DFT results

Crystal & Symmetry & System & observed & Method & Result \\
\hline
Ti6C5 & C2/m & - & - & r2SCAN meta-GGA & formation energy -0.98 eV atom⁻¹ \\
Ti4MoB2HTe & I4/mcm & - & - & DFT (PBEsol) & formation energy -0.73 eV atom⁻¹ \\
BiAs₃O₆ & P4₃32 & - & - & r2SCAN meta-GGA & modulus of rigidity 11 GPa; Young's modulus of elasticity 26 GPa \\
TaMnSi & Pnma & - & - & r2SCAN meta-GGA & modulus of rigidity 131 GPa; Young's modulus of elasticity 326 GPa \\
Lu₂SnS₄ & Fd-3m & - & - & r2SCAN+rVV10 & ρ_calc 5.46 g/cc; energy relative to the most stable decomposition products 87 meV/atom; cohesive energy per atom 5.27 eV atom⁻¹ \\
RbHf₁₂B₁₆Bi₇ & P3m1 & - & - & r2SCAN+rVV10 & ρ_calc 10.65 g/cc; cohesive energy per atom 6.32 eV atom⁻¹; density of states at the Fermi level 0.18 per eV per atom \\
NiGaSn & R-3m & (01-15) surface, no spin & - & r2SCAN meta-GGA & workfunction 4.43 eV \\
η-carbide-type Hf₄Ni₂O & - & - & - & r2SCAN meta-GGA & modulus of rigidity 85 GPa; Young's modulus of elasticity 217 GPa \\
CsLaS₂ & P6₃/mmc & - & - & r2SCAN+rVV10 & average volume per atom 32.2 Å³/atom \\
Hf5W2C6O2 & R-3m & - & - & r2SCAN meta-GGA & total magnetic moment per atom 0.00 μB per atom \\
MgV2F12 & P-3 & - & - & r2SCAN+U+rVV10 & average volume per atom 12.0 Å³/atom \\
periclase (magnesium oxide) & - & - & formation enthalpy -601.7 kJ/mol, or -3.1181 eV/atom (periclase, 298 K, coarse crystals) & r2SCAN meta-GGA & formation energy -2.97 eV atom⁻¹ \\